First-principles data

Within DFT-r2SCAN, a two-dimensional crystal of FeS is found to have an E_vac − E_F of 4.95 eV.